DFT results

With r2SCAN, we obtain for C migration by the interstitial mechanism in IrO2 in P42/mnm (at rest C takes a site of O and pushes that atom out, at the highest saddle for diffusion in three dimensions, C next to 3 O) a shortest C-O distance of 1.36 Å, a distance of C from the nearest ideal O site of 1.67 Å and a length of C's hop of 0.72 Å.